{"compound": "plutonium ditelluride (PuTe2)", "space_group": "P4/nmm", "method": "BEEF-vdW", "density of electronic states g(E) within roughly 0.2 eV on either side of the Fermi level [states/eV per atom]": 1.844, "near-EF spin polarization [%]": 91.73, "highest spin moment of any atom [Bohr magnetons]": 5.248}